Computed values

compound	system	theory	remark	result
(0001) surface of β-Si3N4 bearing 6.0 NH2 and 6.0 NH per square nanometer	band of the antisymmetric N-H stretch of NH2 bonded to Si (one mode per cell) at the reacting site after the step Ru(chd)(CO)3 → Ru(chd)(CO)2* + CO (chd = 1,3-cyclohexadiene), 1.5 nm² cell	r2SCAN+rVV10	the product may have lower forms	d_avg of the bonds involved in the stretching mode 1.013 Å; Cartesian interatomic force constant along the bond 41.2 eV/Å²
amorphous In-Ga-Zn oxide (In:Ga:Zn = 2:1:3)	O atom (bonded to 2 Ga and 1 Zn; 3.74 Å from the defect) at an O vacancy holding one H (charge -1; as H on metal; the missing O was bonded to 1 In and 3 Zn; nearest metals In at 1.6 Å, Zn at 2.0 Å, Zn at 2.0 Å, Zn at 2.2 Å and Zn at 3.1 Å)	r2SCAN	not checked against measurements; a learned potential made the glass; it may ionize in a larger cell; metals trap two of the electrons, and in HSE06 such forms are almost never as stable as charge +1; without the cell's charged background, about 0.2 eV higher per unit of positive charge; with the core hole its sign may differ	initial-state ΔBE(O 1s) vs. the O mean in the defect-free film 0.24 eV; change in the atom's initial-state O 1s binding energy on introducing the defect -0.10 eV